Calculated properties

With r²SCAN, we obtain for AgCu$_{2}$PS$_{4}$(101) surface (I-42m, No. 121) (terminated by half a plane of Ag over S) an outer atoms move out from slab middle (Ag) of -0.81 Å.
With r²SCAN, we obtain for NiAsO$_{2}$(100) surface (P2/c, No. 13) (terminated by half a plane of As over O) an outer atoms move out from slab middle (As) of -0.32 Å.
Calculations on Mg$_{2}$Ga$_{2}$Se$_{3}$S$_{2}$(0001) surface (P-3m1, No. 164) (terminated by Se over Ga) with r2SCAN+rVV10 yield an outer atoms move out from slab middle (Se) of 0.00 Å.
Calculations on the (10-10) surface of Zr (P63/mmc) (ending in half a plane of Zr over Zr) with r²SCAN yield an outer atoms move out from slab middle (Zr) of -0.33 Å.
With r2SCAN+U+rVV10, we obtain for Cs$_{3}$CoCl$_{5}$(101) surface (I4/mcm, No. 140) (terminated by half a plane of Cl over Cl and Cs) an outer atoms move out from slab middle (Cl) of -0.19 Å.
With r2SCAN+U, we obtain for usovite-type Ba$_{2}$CaCoV$_{2}$F$_{14}$(100) surface (terminated by half a plane of F over Ba) an outer atoms move out from slab middle (F) of -0.01 Å.
With r²SCAN, we obtain for the (010) surface of ScMn2 (Cmcm) (ending in Mn over 2 Sc) an outer atoms move out from slab middle (Mn) of -0.01 Å.
With r2SCAN+rVV10, we obtain for the (100) surface of C24H20BNa (I-42m) (ending in 2 H over 2 H, 2 C, 2 H, 2 C, 2 C and 2 C) an outer atoms move out from slab middle (H) of 0.02 Å.
With r²SCAN, we obtain for Mg$_{3}$Hf$_{2}$ZrN$_{6}$(10-1) surface (C2/m, No. 12) (terminated by Mg$_{3}$Hf$_{2}$ZrN$_{6}$ over Mg$_{3}$Hf$_{2}$ZrN$_{6}$) an outer atoms move out from slab middle (N) of -0.02 Å, an outer atoms move out from slab middle (Mg) of -0.05 Å, an outer atoms move out from slab middle (Hf) of -0.08 Å and an outer atoms move out from slab middle (Zr) of -0.04 Å.
With r²SCAN, we obtain for the (20-23) surface of ErZnTl (P63/mmc) (ending in half a plane of Er over Zn) an outer atoms move out from slab middle (Er) of -0.29 Å.
With r2SCAN+rVV10, we obtain for PuSbTe(001) surface (P4/nmm, No. 129) (terminated by Te over Pu) an outer atoms move out from slab middle (Te) of 0.08 Å.
With r²SCAN, we obtain for w-boron nitride(11-20) surface (terminated by BN over BN) an outer atoms move out from slab middle (B) of -0.21 Å and an outer atoms move out from slab middle (N) of -0.04 Å.
With r²SCAN, we obtain for LaAlH$_{6}$(01-12) surface (R-3m, No. 166) (terminated by H over 2 H) an outer atoms move out from slab middle (H) of -0.07 Å.
Calculations on the (111) surface of CsCl-type MgPd (Pm-3m) (ending in half a plane of Pd over Mg) with r²SCAN yield an outer atoms move out from slab middle (Pd) of -0.35 Å.
Calculations on Ba$_{2}$ZnSe$_{3}$(101) surface (Pnma, No. 62) (terminated by half a plane of Zn over 2 Se) with r2SCAN+rVV10 yield an outer atoms move out from slab middle (Zn) of -0.58 Å.
Calculations on Heusler Co$_{2}$VSi(110) surface (terminated by Co$_{2}$VSi over Co$_{2}$VSi) with r²SCAN yield an outer atoms move out from slab middle (Co) of -0.15 Å, an outer atoms move out from slab middle (V) of 0.07 Å and an outer atoms move out from slab middle (Si) of -0.01 Å.
Calculations on zinc orthoborate(110) surface (P-1, No. 2) (terminated by ZnO over Zn$_{2}$O$_{3}$) with r²SCAN yield an outer atoms move out from slab middle (Zn) of -0.42 Å and an outer atoms move out from slab middle (O) of -0.05 Å.
With r²SCAN, we obtain for hafnium selenite(10-2) surface (P2$_{1}$/c, No. 14) (terminated by O over O and O) an outer atoms move out from slab middle (O) of -0.01 Å.
With r²SCAN, we obtain for LaPt$_{2}$In(10-10) surface (P6$_{3}$/mmc, No. 194) (terminated by half a plane of In over LaPt$_{2}$) an outer atoms move out from slab middle (In) of -0.07 Å.
Calculations on BaCoOS(130) surface (Cmcm, No. 63) (terminated by Co over Ba) with r²SCAN yield an outer atoms move out from slab middle (Co) of -0.49 Å.
Calculations on V$_{3}$GaN(130) surface (Cmcm, No. 63) (terminated by Ga over 3 V) with r²SCAN yield an outer atoms move out from slab middle (Ga) of 0.15 Å.
Calculations on the (110) surface of In4GeSb2Te (I-42m) (ending in half a plane of Sb over In) with r2SCAN+rVV10 yield an outer atoms move out from slab middle (Sb) of 0.53 Å.
Calculations on AgHg$_{2}$AlS$_{4}$(101) surface (I-42m, No. 121) (terminated by half a plane of Ag over S) with r²SCAN yield an outer atoms move out from slab middle (Ag) of -1.00 Å.
With r2SCAN+rVV10, we obtain for Tb$_{6}$CoTe$_{2}$(010) surface (Pmc2$_{1}$, No. 26) (terminated by Tb over Te) an outer atoms move out from slab middle (Tb) of -0.14 Å.
With r²SCAN, we obtain for full-Heusler Ru$_{2}$TiGe(110) surface (terminated by Ru$_{2}$TiGe over Ru$_{2}$TiGe) an outer atoms move out from slab middle (Ti) of -0.02 Å, an outer atoms move out from slab middle (Ge) of 0.10 Å and an outer atoms move out from slab middle (Ru) of -0.11 Å.
With r²SCAN, we obtain for the (101) surface of SmMn2Si2 (I4/mmm) (ending in half a plane of Sm over Mn) an outer atoms move out from slab middle (Sm) of -0.27 Å.
Calculations on Gd$_{3}$CI$_{3}$(10-1) surface (P2$_{1}$/m, No. 11) (terminated by 2 I over Gd) with r2SCAN+rVV10 yield an outer atoms move out from slab middle (I) of -0.05 Å.
Calculations on Cu$_{2}$GaF$_{6}$(001) surface (Pnnm, No. 58) (terminated by Cu over 2 F) with r²SCAN yield an outer atoms move out from slab middle (Cu) of -0.26 Å.
Calculations on U$_{3}$Fe$_{4}$Ge$_{4}$(100) surface (Immm, No. 71) (terminated by U$_{3}$Fe$_{4}$Ge$_{4}$ over U$_{3}$Fe$_{4}$Ge$_{4}$) with r²SCAN yield an outer atoms move out from slab middle (Ge) of 0.10 Å, an outer atoms move out from slab middle (Fe) of -0.18 Å and an outer atoms move out from slab middle (U) of -0.05 Å.
Calculations on the (010) face of In2CrTiF8 (P-1) (terminated by half a layer of In, with 2 F beneath) with r2SCAN+U+rVV10 yield an outer atoms move out from slab middle (In) of -0.34 Å.
Calculations on the (10-10) surface of YNiAl (P-62m) (ending in Y over Ni) with r²SCAN yield an outer atoms move out from slab middle (Y) of -0.17 Å.
Calculations on M'-ytterbium tantalate(010) surface (terminated by 2 O over Yb) with r²SCAN yield an outer atoms move out from slab middle (O) of -0.01 Å.